## HgGeTe (P3m1), Ga substituting for Hg, 16.7% Ga
r²SCAN+rVV10 results
electronic DOS in a window of about ±0.4 eV centered on the Fermi energy: 0.311 states/eV per atom

## BaCuCrTe3 (P21/m), (010) surface, 10.5 Å film
HISS results
maximum site-projected spin moment: 3.624 μB

## In5SnSb3Te (P1), neutral In vacancy (site 3 of 5), 30-atom cell
DFT-HSE06 results
theoretical occupied-unoccupied gap: 0.000 eV

## keatite (SiO2) (P43212), Se substituting for O (site 1 of 3), 1 in 24
SevenNet-0+D3(BJ) (machine-learned potential) results
substitution energy: 4.72 eV

## Ni-Au-In compound NiAu₂In (P4/mmm, no. 123), point defect Cu_Au, 1 of 16 replaced
DFT-r2SCAN results
electronic DOS in a window of about ±0.4 eV centered on the Fermi energy: 0.449 states/eV per atom

## Al₂ScB₃N₆ (Cm, no. 8), point defect Bᵢ⁰, vs. pure elements, 36 atoms/cell
OFR2 results
remark: doubtful: it includes the strain energy of another functional's geometry
formation enthalpy: 1.18 eV

## Mg-Pd-Au compound MgPdAu₆ (I4/mmm, no. 139), (100) surface, slab thickness = 6.0 Å
DFT-HSE06 results
theoretical band gap: 0.00 eV

## AgSbS₂ (silver antimony disulfide) (Pnma, no. 62), (100) surface, slab thickness = 9.3 Å
DFT-HSE06 results
theoretical band gap: 1.57 eV
lab value: bulk AgSbS2 (phase not stated): band gap = 1.73 eV